When a surface Hf atom (bonded to 4 O and 2 F, and to O of the adsorbate; 1.0 Å below the adsorbate-free surface's top heavy atom) beside intact adsorbed MeOH on fluorinated monoclinic HfO2(001), with 7.6 bridging F per nm² (coverage 0.95 per nm²) is calculated with r²SCAN+rVV10 (remark: one of several forms of this termination; the surface is metastable, as it has a lower form), the shortest Hf-O bond distance is 1.94 Å, the d_max(Hf–O) is 2.26 Å, the shortest Hf-F bond distance is 2.10 Å, the d_max(Hf–F) is 2.17 Å and the hafnium–oxygen bond distance to the adsorbate is 2.24 Å.

When trisilylamine adsorbed on amorphous InGaZnO4 with 6.9 OH per nm² (coverage 0.86 per nm², intact) is calculated with r²SCAN+rVV10 (remark: one small patch, and a learned potential made the glass; the surface is metastable, as it has a lower form; at best metastable, as a reacted form is lower in r2SCAN+rVV10), the distortion energy of the surface on adsorption is 0.30 eV, the distortion energy of the adsorbate, E_dist,ads is 0.75 eV, the interaction energy of the deformed adsorbate and surface is -1.92 eV and the E_ads,nl (nonlocal dispersion part of the adsorption energy) is -0.47 eV.